First-principles data

* gaseous RhCp(cod), name: (1,5-cyclooctadiene)(cyclopentadienyl)rhodium: G0W0@ωB97X-D3(BJ)//ωB97X-D3(BJ) (remark: not checked against measurements) negative of the energy of occupied level 7 relative to vacuum, counted from the highest, degenerate levels grouped 9.9 eV, negative of the energy of occupied level 8 relative to vacuum, counted from the highest, degenerate levels grouped 10.0 eV, negative of the energy of occupied level 9 relative to vacuum, counted from the highest, degenerate levels grouped 11.2 eV, negative of the energy of occupied level 10 relative to vacuum, counted from the highest, degenerate levels grouped 12.1 eV, negative of the energy of occupied level 11 relative to vacuum, counted from the highest, degenerate levels grouped 12.2 eV, negative of the energy of occupied level 12 relative to vacuum, counted from the highest, degenerate levels grouped 12.5 eV
* gaseous Mo(EtCp)(CO)2, name: dicarbonyl(ethylcyclopentadienyl)molybdenum: G0W0@ωB97X-D3(BJ)//ωB97X-D3(BJ) (remark: not checked against measurements) negative of the energy of occupied level 7 relative to vacuum, counted from the highest, degenerate levels grouped 13.3 eV, negative of the energy of occupied level 8 relative to vacuum, counted from the highest, degenerate levels grouped 13.6 eV, negative of the energy of occupied level 9 relative to vacuum, counted from the highest, degenerate levels grouped 14.0 eV, negative of the energy of occupied level 10 relative to vacuum, counted from the highest, degenerate levels grouped 14.2 eV, negative of the energy of occupied level 11 relative to vacuum, counted from the highest, degenerate levels grouped 14.3 eV, negative of the energy of occupied level 12 relative to vacuum, counted from the highest, degenerate levels grouped 14.4 eV
* gaseous GeH2Me2, name: dimethylgermane: G0W0@ωB97X-D3(BJ)//ωB97X-D3(BJ) (remark: not checked against measurements) negative of the energy of occupied level 7 relative to vacuum, counted from the highest, degenerate levels grouped 22.3 eV, negative of the energy of occupied level 8 relative to vacuum, counted from the highest, degenerate levels grouped 22.9 eV
* gaseous Mo(NH2), name: amidomolybdenum: G0W0@ωB97X-D3(BJ)//ωB97X-D3(BJ) (remark: not checked against measurements; a structure keeps a stray imaginary mode) negative of the energy of occupied level 7 relative to vacuum, counted from the highest, degenerate levels grouped 12.6 eV, negative of the energy of occupied level 8 relative to vacuum, counted from the highest, degenerate levels grouped 15.6 eV, negative of the energy of occupied level 9 relative to vacuum, counted from the highest, degenerate levels grouped 25.0 eV
* gaseous MoO2(acac), name: (acetylacetonato)dioxomolybdenum: G0W0@ωB97X-D3(BJ)//ωB97X-D3(BJ) (remark: not checked against measurements) negative of the energy of occupied level 7 relative to vacuum, counted from the highest, degenerate levels grouped 12.1 eV, negative of the energy of occupied level 8 relative to vacuum, counted from the highest, degenerate levels grouped 12.4 eV, negative of the energy of occupied level 9 relative to vacuum, counted from the highest, degenerate levels grouped 12.7 eV, negative of the energy of occupied level 10 relative to vacuum, counted from the highest, degenerate levels grouped 13.0 eV, negative of the energy of occupied level 11 relative to vacuum, counted from the highest, degenerate levels grouped 13.5 eV, negative of the energy of occupied level 12 relative to vacuum, counted from the highest, degenerate levels grouped 13.8 eV
* gaseous RuBr2(CO)3, name: dibromotricarbonylruthenium: G0W0@ωB97X-D3(BJ)//ωB97X-D3(BJ) (remark: not checked against measurements) negative of the energy of occupied level 7 relative to vacuum, counted from the highest, degenerate levels grouped 12.1 eV, negative of the energy of occupied level 8 relative to vacuum, counted from the highest, degenerate levels grouped 17.1 eV, negative of the energy of occupied level 9 relative to vacuum, counted from the highest, degenerate levels grouped 17.6 eV, negative of the energy of occupied level 10 relative to vacuum, counted from the highest, degenerate levels grouped 20.3 eV, negative of the energy of occupied level 11 relative to vacuum, counted from the highest, degenerate levels grouped 23.0 eV, negative of the energy of occupied level 12 relative to vacuum, counted from the highest, degenerate levels grouped 36.2 eV
* gaseous GeCl(OMe), name: chloro(methoxo)germanium: G0W0@ωB97X-D3(BJ)//ωB97X-D3(BJ) negative of the energy of occupied level 7 relative to vacuum, counted from the highest, degenerate levels grouped 17.6 eV
* gaseous BCl3(AsH3), name: (arsine)trichloroboron: G0W0@ωB97X-D3(BJ)//ωB97X-D3(BJ) negative of the energy of occupied level 7 relative to vacuum, counted from the highest, degenerate levels grouped 15.3 eV, negative of the energy of occupied level 8 relative to vacuum, counted from the highest, degenerate levels grouped 17.1 eV
* gaseous WCp2H2, name: bis(cyclopentadienyl)dihydridotungsten: G0W0@ωB97X-D3(BJ)//ωB97X-D3(BJ) (remark: not checked against measurements) negative of the energy of occupied level 7 relative to vacuum, counted from the highest, degenerate levels grouped 12.5 eV, negative of the energy of occupied level 8 relative to vacuum, counted from the highest, degenerate levels grouped 13.2 eV, negative of the energy of occupied level 9 relative to vacuum, counted from the highest, degenerate levels grouped 14.0 eV, negative of the energy of occupied level 10 relative to vacuum, counted from the highest, degenerate levels grouped 14.3 eV, negative of the energy of occupied level 11 relative to vacuum, counted from the highest, degenerate levels grouped 17.6 eV, negative of the energy of occupied level 12 relative to vacuum, counted from the highest, degenerate levels grouped 18.1 eV
* gaseous MoO2(NH2)2, name: diamidodioxomolybdenum: G0W0@ωB97X-D3(BJ)//ωB97X-D3(BJ) (remark: not checked against measurements) negative of the energy of occupied level 7 relative to vacuum, counted from the highest, degenerate levels grouped 13.7 eV, negative of the energy of occupied level 8 relative to vacuum, counted from the highest, degenerate levels grouped 13.7 eV, negative of the energy of occupied level 9 relative to vacuum, counted from the highest, degenerate levels grouped 14.9 eV, negative of the energy of occupied level 10 relative to vacuum, counted from the highest, degenerate levels grouped 17.3 eV, negative of the energy of occupied level 11 relative to vacuum, counted from the highest, degenerate levels grouped 26.7 eV, negative of the energy of occupied level 12 relative to vacuum, counted from the highest, degenerate levels grouped 27.8 eV
* gaseous BMe(NH2), name: amido(methyl)boron: G0W0@ωB97X-D3(BJ)//ωB97X-D3(BJ) (remark: not checked against measurements) negative of the energy of occupied level 7 relative to vacuum, counted from the highest, degenerate levels grouped 17.3 eV, negative of the energy of occupied level 8 relative to vacuum, counted from the highest, degenerate levels grouped 17.6 eV, negative of the energy of occupied level 9 relative to vacuum, counted from the highest, degenerate levels grouped 17.6 eV, negative of the energy of occupied level 10 relative to vacuum, counted from the highest, degenerate levels grouped 22.6 eV, negative of the energy of occupied level 11 relative to vacuum, counted from the highest, degenerate levels grouped 27.6 eV
* gaseous BCl2(hmds), name: (bis(trimethylsilyl)amino)dichloroborane: G0W0@ωB97X-D3(BJ)//ωB97X-D3(BJ) negative of the energy of occupied level 7 relative to vacuum, counted from the highest, degenerate levels grouped 12.0 eV, negative of the energy of occupied level 8 relative to vacuum, counted from the highest, degenerate levels grouped 13.0 eV, negative of the energy of occupied level 9 relative to vacuum, counted from the highest, degenerate levels grouped 13.6 eV, negative of the energy of occupied level 10 relative to vacuum, counted from the highest, degenerate levels grouped 13.9 eV, negative of the energy of occupied level 11 relative to vacuum, counted from the highest, degenerate levels grouped 14.4 eV, negative of the energy of occupied level 12 relative to vacuum, counted from the highest, degenerate levels grouped 14.7 eV